At the harmonic transition-state theory on RPBE//rev-vdW-DF2 level, the reaction CoCp2* → Co(cyclo[CCHCHCHCH])(Cp)* + H* on Co/Si-terminated CoSi(100) precovered with 20.5 Co per nm² (A = 1.56 nm²) (remark: may include the slab's own magnetism; may be too fast, as any rise to the separated fragments isn't counted) shows a log10 of the reaction probability per collision from the gas (300 °C) of -10.9.